First-principles data

When a nanosheet of TiSe2 in R-3m (3 ML) is calculated with rVV10, the cleavage energy is 0.41 J/m2.